r2SCAN+rVV10 run on wurtzite-phase GaN (0001) layer between two grounded W-terminated WN (0001) contacts, 8 cation planes thick, NiAs-type WN strained to fit the film, single domain (remark: not checked against measurements; an interface reacted; carriers spilled into the film in r2SCAN+rVV10, so barriers and fields reflect a pinned band edge, not the interface) finished: E_z in the film (+z along the out-of-plane polarization) = 3.6 MV/cm
PBEsol on r2SCAN+rVV10 geometries run on short-circuited Pt(001)/PbTiO₃(001)/Pt(001) capacitor with a tetragonal P4mm film, 17 cation planes thick, ending in PbO, fcc Pt strained to fit the film, single domain, with Ba in place of all the outermost cations at its top interface, polarized toward the top interface (remark: not checked against measurements; carriers spilled into the film in r2SCAN+rVV10, so barriers and fields reflect a pinned band edge, not the interface) finished: E_z in the film (+z along the out-of-plane polarization) = -3.4 MV/cm
RPBE on r2SCAN+rVV10 geometries run on (0001)-oriented wurtzite AlN between short-circuited (110)-oriented MoSi₂ electrodes, 8 cation planes thick, tetragonal MoSi2 strained to fit the film, abrupt single-domain model (remark: not checked against measurements; an electrode reconstructed) finished: E_z in the film (+z along the out-of-plane polarization) = -0.3 MV/cm
r2SCAN+rVV10 run on polar Pca2_1 Hf₀.₅Zr₀.₅O₂(001) slab between the Ti faces of two TiN(111) electrodes shorted together, 8 cation layers thick, ordered alloy, rock-salt TiN strained to match the film, abrupt interfaces, single domain, polarization referenced to cubic fluorite, 1/2 extra F per outermost cation at the top interface, polarization pointing away from that interface (remark: not checked against measurements) finished: E_z in the film (+z along the out-of-plane polarization) = -0.1 MV/cm
TASK on r2SCAN+rVV10 geometries run on a shorted capacitor of wurtzite AlN (0001) between Ag(110) electrodes, 8 cation planes thick, fcc Ag strained to fit the film, abrupt single-domain model (remark: not checked against measurements; the electrode is strained by up to 7.0%; an electrode reconstructed) finished: E_z in the film (+z along the out-of-plane polarization) = -9.2 MV/cm
PBEsol on r2SCAN+rVV10 geometries run on short-circuited MoSi₂(001)/HfO₂(001)/MoSi₂(001) capacitor with a ferroelectric Pca2_1 film and Si-terminated electrodes, 8 cation planes thick, tetragonal MoSi2 strained to fit the film, abrupt single-domain model, polarization counted from cubic fluorite (remark: not checked against measurements) finished: E_z in the film (+z along the out-of-plane polarization) = 3.6 MV/cm
RPBE on r2SCAN+rVV10 geometries run on (001)-oriented polar orthorhombic Hf₀.₅Zr₀.₅O₂ (space group Pca2_1) between short-circuited (110)-oriented tungsten electrodes, 8 cation planes thick, ordered alloy, bcc W strained to fit the film, single domain, polarization counted from cubic fluorite, with Si in place of all the outermost cations at its top interface, polarized away from the top interface (remark: not checked against measurements; an interface reacted) finished: E_z in the film (+z along the out-of-plane polarization) = 1.7 MV/cm
RPBE on r2SCAN+rVV10 geometries run on a shorted capacitor of polar (Pca21) Hf0.5Zr0.5O2 (001) between Mo(110) electrodes, 8 cation planes thick, ordered alloy, bcc Mo strained to fit the film, abrupt single-domain model, polarization counted from cubic fluorite, with 1/6 O added for each outermost cation at its top interface, polarized toward the top interface (remark: not checked against measurements) finished: E_z in the film (+z along the out-of-plane polarization) = -0.6 MV/cm
RPBE on r2SCAN+rVV10 geometries run on short-circuited SrRuO₃/KNbO₃/SrRuO₃ (001) capacitor with a tetragonal P4mm film and RuO₂-terminated electrodes, monodomain ferroelectric of 17 cation planes with KO terminations, cubic-perovskite-type SrRuO₃ epitaxially strained to it, atomically sharp interfaces (remark: not checked against measurements; sensitive to spin; a band edge may be pinned at the Fermi level) finished: E_z in the film (+z along the out-of-plane polarization) = -2.6 MV/cm
PBEsol on r2SCAN+rVV10 geometries run on short-circuited SrRuO₃/PbTiO₃/SrRuO₃ (001) capacitor with a tetragonal P4mm film and RuO₂-terminated electrodes, 17 cation planes thick, ending in PbO, cubic perovskite SrRuO3 strained to fit the film, abrupt single-domain model, with Ba in place of all the outermost cations at its top interface, polarized toward the top interface (remark: not checked against measurements; carriers spilled into the film in r2SCAN+rVV10, so barriers and fields reflect a pinned band edge, not the interface) finished: E_z in the film (+z along the out-of-plane polarization) = -3.6 MV/cm
r2SCAN+rVV10 run on a shorted capacitor of polar (Pca21) Hf0.5Zr0.5O2 (111) between Ru(0001) electrodes, 6 cation planes thick, ordered alloy, hcp Ru strained to fit the film, abrupt single-domain model, polarization counted from cubic fluorite, with 1/4 O added for each outermost cation at its top interface, polarized away from the top interface (remark: not checked against measurements) finished: E_z in the film (+z along the out-of-plane polarization) = 1.0 MV/cm
r2SCAN+rVV10 run on polar Pca2_1 ZrO₂(001) slab between the B faces of two ZrB₂(0001) electrodes shorted together, 8 cation layers, mismatch taken up by straining the AlB₂-type ZrB₂, abrupt interfaces, no domain walls, P = 0 taken at cubic fluorite (remark: not checked against measurements) finished: E_z in the film (+z along the out-of-plane polarization) = 0.8 MV/cm